DFT results

ordered InSe₀.₆₂₅S₀.₃₇₅ (Cm) / r2SCAN+D3(BJ) / formation energy from the elements: -0.69 eV per atom